Simulation summary

Within HSE06, the Ni interstitial in Al8SbAs7 (F-43m, cubic) (an ordered alloy) is found to have a shortest Ni–As bond length, q = +1 of 2.35 Å and a shortest Ni–As bond length, q = 0 of 2.40 Å.